Formula & Symmetry & System & Theory & Surface formation energy [J m⁻²] \\
\hline
Na3LiAgCl3Br2 & Imm2 & (100) surface, 4.0 Å film & DFT-PBEsol & 0.2 \\